InSn3 (space group I4/mmm) by PBE -> calculated bandgap 0.00 eV
rock-salt CaS, +1% axial strain in the [001] direction by PBEsol -> calculated bandgap 2.17 eV [expt.: unstrained CaS (cubic, Fm-3m): band gap = 4.52 eV (single crystal, indirect, optical absorption)]